Simulation summary

According to r2SCAN+SOC, MoFe2ScN (P4/mmm) (on the lattice of MoFe2GaN) has an average DOS within approximately ±0.2 eV of the Fermi level of 0.511 states/eV per atom, a largest local spin magnetic moment μ_spin of 2.230 μ_B and a magnitude of the largest atomic orbital magnetic moment of 0.060 μ_B. At the r2SCAN+SOC level, Mg2Y3Sn (P-3m1) shows an average DOS within approximately ±0.2 eV of the Fermi level of 0.604 states/eV per atom. At the DFT-LDA level, InSnSb (P6_3mc, no. 186) (-2.4% strain applied along the [0001] axis) (remark: doubtful) shows an average DOS within approximately ±0.2 eV of the Fermi level of 0.393 states/eV per atom. At the rVV10 level, HfCo2Ag (P4/mmm, no. 123) (keeping the HfCo2Cu lattice) shows an average DOS within approximately ±0.2 eV of the Fermi level of 0.734 states/eV per atom, an avg. Fermi velocity v_F of 2.218 10⁵ m/s, an electron spin polarization in an energy window around E_F of -78.59 % and a largest local spin magnetic moment μ_spin of 0.494 μ_B. According to DFT (PBEsol), CaAg2Ga4 (I4/mmm, no. 139) has an average DOS within approximately ±0.2 eV of the Fermi level of 0.464 states/eV per atom. According to r2SCAN meta-GGA, PdNiSn (P4/nmm, no. 129) has an average DOS within approximately ±0.2 eV of the Fermi level of 0.254 states/eV per atom, a direction-averaged Drude plasma frequency of 3.332 eV, a basal-plane Drude plasma energy ħω_p of 3.463 eV, a ħω_p,c of 3.054 eV, an orientation-averaged ρλ product of 25.09 10⁻¹⁶ Ω m² and a basal-plane ρλ of 23.12 10⁻¹⁶ Ω m². According to optB88-vdW, Lu4N3 (I4/mmm, no. 139) (keeping the Y4N3 lattice) has an average DOS within approximately ±0.2 eV of the Fermi level of 0.336 states/eV per atom. At the LDA (VWN) level, Pt2CuIn (Fm-3m, no. 225) shows an average DOS within approximately ±0.2 eV of the Fermi level of 0.454 states/eV per atom and an avg. Fermi velocity v_F of 7.234 10⁵ m/s. According to optB88-vdW, VMo5 (Cmmm, no. 65) has an average DOS within approximately ±0.2 eV of the Fermi level of 0.560 states/eV per atom. According to r2SCAN+SOC, YRhSi (P4/nmm) has an average DOS within approximately ±0.2 eV of the Fermi level of 0.587 states/eV per atom. At the r2SCAN meta-GGA level, LaSb2B2N (I4/mmm, no. 139) shows an average DOS within approximately ±0.2 eV of the Fermi level of 0.281 states/eV per atom, a direction-averaged Drude plasma frequency of 6.165 eV, a basal-plane Drude plasma energy ħω_p of 7.268 eV, a ħω_p,c of 2.890 eV, an orientation-averaged ρλ product of 12.93 10⁻¹⁶ Ω m² and a basal-plane ρλ of 9.388 10⁻¹⁶ Ω m². According to HSE06 hybrid DFT, La2CuAl7 (P4mm, no. 99) (remark: doubtful: the average over energy may be far from the value at the Fermi level itself, and can even change the other way) has an average DOS within approximately ±0.2 eV of the Fermi level of 0.309 states/eV per atom. According to DFT-LDA, ZrIrGa5 (P4/mmm, no. 123) has an average DOS within approximately ±0.2 eV of the Fermi level of 0.368 states/eV per atom. At the DFT (PBEsol) level, InB3Sb2As2 (Amm2, no. 38) (-3% equibiaxial strain in (001)) shows an average DOS within approximately ±0.2 eV of the Fermi level of 0.204 states/eV per atom, a strain energy of 16.35 meV atom⁻¹ and an average in-plane stress (tensile positive) of -4.493 GPa. According to r2SCAN meta-GGA, SbTe5 (P2/m, no. 10) has an average DOS within approximately ±0.2 eV of the Fermi level of 0.430 states/eV per atom. At the SOGGA level, Ta4GaInC2 (P-6m2, no. 187) (keeping the Ta4GaAlC2 lattice) shows an average DOS within approximately ±0.2 eV of the Fermi level of 0.370 states/eV per atom.